Calculated properties

Task: estimate the LDA (VWN) result for Ag2Co2GeSi3 (space group #6) (remark: doubtful: it includes the strain energy of another functional's geometry).
Answer: ΔH_mix relative to CoAgSi2 (Pmc21) and CoAgGe2 (Pmc21) -2.842 meV per atom